rev-vdW-DF2 predicts that an adlayer of atomic C on Mo/Si-terminated tetragonal MoSi2(110) (1.25 nm² cell) (remark: not checked against measurements) has an average formation energy per adsorbed species at 0.8 per square nanometre, relative to CH4 and H2 in the gas phase of 1.41 eV, an average formation energy per adsorbed species at 2.4 per square nanometre, relative to CH4 and H2 in the gas phase of 1.49 eV and an average formation energy per adsorbed species at 4.0 per square nanometre, relative to CH4 and H2 in the gas phase of 1.80 eV. rev-vdW-DF2 gives an adlayer of SiCl on Si-terminated Mo5Si3(110) (1.01 nm² cell) (remark: not checked against measurements) an integral formation energy per adsorbate at 8.0 nm⁻² coverage, vs. SiH4(g), HCl(g) and H2(g) of -1.30 eV and an integral formation energy per adsorbate at 9.0 nm⁻² coverage, vs. SiH4(g), HCl(g) and H2(g) of -1.16 eV. optB88-vdW//rev-vdW-DF2 predicts that Al(CH3) adsorbed on Ir(211) (slab cell with a surface area of 1.09 nm²) (remark: not checked against measurements) has a mean reaction energy per adsorbate for forming the adlayer from Al(s), CH4(g) and H2(g), at 0.9 nm⁻² of -2.35 eV, a mean reaction energy per adsorbate for forming the adlayer from Al(s), CH4(g) and H2(g), at 2.7 nm⁻² of -2.37 eV, a mean reaction energy per adsorbate for forming the adlayer from Al(s), CH4(g) and H2(g), at 3.7 nm⁻² of -2.28 eV, a mean reaction energy per adsorbate for forming the adlayer from Al(s), CH4(g) and H2(g), at 5.5 nm⁻² of -2.04 eV, a mean reaction energy per adsorbate for forming the adlayer from Al(s), CH4(g) and H2(g), at 6.4 nm⁻² of -1.97 eV and a mean reaction energy per adsorbate for forming the adlayer from Al(s), CH4(g) and H2(g), at 8.2 nm⁻² of -1.85 eV. r2SCAN+rVV10//rev-vdW-DF2 predicts that adsorbed layer of Br atoms on N/Ti-terminated TiN(100) (slab cell with a surface area of 1.07 nm²) (remark: not checked against measurements) has an average formation energy per adsorbate with respect to Br2 gas, 7.5 adsorbates/nm² of -2.05 eV, an average formation energy per adsorbate with respect to Br2 gas, 8.4 adsorbates/nm² of -1.94 eV, an average formation energy per adsorbate with respect to Br2 gas, 9.3 adsorbates/nm² of -1.72 eV and an average formation energy per adsorbate with respect to Br2 gas, 11.2 adsorbates/nm² of -1.43 eV.